Calculated properties

[r²SCANh] barium mercury oxide (BaHgO2) (space group R-3m, #166): calculated energy gap = 3.75 eV